Calculated properties

- an extra Rh atom in borosilicate glass with four B to 15 Si, charge -1, mean over cells' lowest sites: r2SCAN meta-GGA (remark: the glass is a bond-switching model) Bader charge of Rh -0.21 e, net spin moment 0.0 μB
- an extra Rh atom in amorphous Y2Si2O7, charge +3, mean over cells' lowest sites: r2SCAN meta-GGA (remark: a learned potential made the glass) Bader charge of Rh 1.32 e, net spin moment 0.0 μB
- trimolybdenum silicide in Pm-3n, Rh_{Si} center: r2SCAN meta-GGA Bader charge of Rh -1.02 e, magnetic moment of Rh 0 μB, relaxation volume 2.9 Å³, shortest Rh-Mo distance 2.75 Å
- bare Rh(111) slab, surface Rh atom (bonded to 9 Rh, and to C and Ru of the adsorbate; 0.3 Å above the adsorbate-free surface's top heavy atom) beside intact adsorbed RuCp2, θ = 1.01 nm⁻²: r2SCAN on r2SCAN+rVV10 geometries (remark: partly dissociated, with a bond stretched by over 18%; at best metastable, as a reacted form is lower) Bader charge of Rh (ground state) 0.04 e, Bader charge of Rh (with the core hole, counting its charge) -0.08 e
- extra Rh atom in amorphous SiO2 with one OH group per six Si, q = +1, ensemble mean over amorphous models, lowest-energy site in each: r2SCAN meta-GGA (remark: the glass is a bond-switching model) Bader charge of Rh 0.75 e, net spin moment 2 μB
- Ta in P42/mnm, interstitial Rh: r2SCAN meta-GGA Bader charge of Rh -1.75 e, magnetic moment of Rh 0 μB, relaxation volume 18.3 Å³, shortest Rh-Ta distance 2.33 Å
- rhodium interstitial in amorphous AlN, q = 0, ensemble mean over amorphous models, lowest-energy site in each: r2SCAN meta-GGA (remark: a learned potential made the glass) Bader charge of Rh -0.68 e, net spin moment 1 μB
- moly disilicide in I4/mmm, rhodium diffusion via vacancies, on the Mo sublattice, in a pair with one Mo vacancy: r2SCAN meta-GGA Bader charge of Rh (at the transition state) -0.91 e, magnetic moment of Rh (at the transition state) 0 μB, relaxation volume (at the transition state) 7.7 Å³, shortest Rh-Si distance (at the transition state) 2.48 Å, shortest Rh-Mo distance (at the transition state) 3.01 Å
- niobium(IV) carbide in Fm-3m, Rh_{i} center: r2SCAN meta-GGA Bader charge of Rh -0.16 e, magnetic moment of Rh 0 μB, relaxation volume 23.4 Å³, shortest Rh-C distance 2.06 Å, shortest Rh-Nb distance 2.36 Å